First-principles data

r²SCAN+rVV10 run on Na2NiN6H14 (No. 87) finished: density = 1.70 g/cc
r2SCAN run on InAu6Ag (No. 38) finished: elastic stiffness constant C44 = 22.2 GPa, elastic stiffness constant C55 = 23.7 GPa, elastic stiffness constant C66 = 29.5 GPa
r²SCAN+rVV10 run on Ca3PdSb3 (C2/m), 121Sb Mössbauer spectrum finished: average isomer shift relative to InSb = 0.65 mm/s
r2SCAN run on AlNiY3 (No. 62) finished: electronic density of states at the Fermi level N(EF) = 0.82 per eV per atom
r2SCAN run on CuGeIrS4 (No. 74) finished: magnitude of the Ge quadrupole coupling constant = 23.6 MHz, Ge NQR frequency ν_NQR (highest line) = 3.91 MHz
HSE06 run on C13H15ClMoO3 (No. 2) finished: computed band gap = 3.3 eV
r2SCAN run on LaRhAuSn2 (P4/nmm) finished: computed band gap = 0.0 eV
r2SCAN run on SnGa3Mg (No. 59) finished: ratio of absorption cross-section to particle volume for a small sphere suspended in water at wavelengths of 400 to 700 nm = 5.3 μm²/μm³, ratio of absorption cross-section to particle volume for a small sphere suspended in water at wavelengths of 700 to 1350 nm = 2.0 μm²/μm³
r2SCAN run on Ru5WSc2B2 (No. 127) finished: formation energy = -0.6 eV atom⁻¹
r²SCAN+U run on tetragonal V2MnO4 (No. 88) finished: Mn 3d orbital occupancy per atom = 5.2, DOS-weighted average of E − E_VBM over occupied Mn 3d states = -3.01 eV, V 3d orbital occupancy per atom = 3.1, DOS-weighted average of E − E_VBM over occupied V 3d states = -2.39 eV, O 2p orbital occupancy per atom = 5.1, DOS-weighted average of E − E_VBM over occupied O 2p states = -4.60 eV
r²SCAN+rVV10 run on C4H8N16O2 (No. 2) finished: me* = 12.00 m_e
r²SCAN+rVV10 run on PuCe3Tl4Se8 (No. 166) finished: ΔE to next VB (same spin) = 0.00 eV, splitting between the highest spin-up and highest spin-down valence states = 0.66 eV
r²SCAN+U run on alpha-Co2P2O7 (P21/c) finished: electron effective mass along [010] = 42 m_e
r2SCAN run on Al3AuMg2 (No. 194) finished: elastic shear modulus = 44.7 GPa, Young's modulus = 114 GPa, negative ratio of transverse to axial strain = 0.28, density = 5.11 g/cc, K = 86.5 GPa, universal elastic anisotropy (AU) = 0.13
r²SCAN+rVV10 run on IrBrCl2 (No. 12) finished: average Bader charge of Ir = 0.92 e, average Bader charge of Br = -0.19 e, average Bader charge of Cl = -0.36 e
r²SCAN+U shifted to the HSE06 gap run on FeCa4O5 (No. 12) finished: direct absorption onset at α = 1 μm⁻¹ = 4.56 eV, computed onset–gap separation (E_onset − E_gap) = 1.11 eV, direct absorption onset at α = 10 μm⁻¹ = 5.22 eV, α_direct at λ = 589 nm = 0.00 per μm, maximum theoretical PV efficiency for a 0.5-micrometer-thick absorber (direct absorption only) = 0.0 %